First-principles data

With r2SCAN, we obtain for the Au<sub>Si</sub>–F<sub>i</sub> complex in Si (+2 charge state, slightly distorted from C3v to Cs) a F-Si bond distance at the defect in the 64-site cell with one k-point of 1.622 Å and a net spin magnetic moment of 0 μB.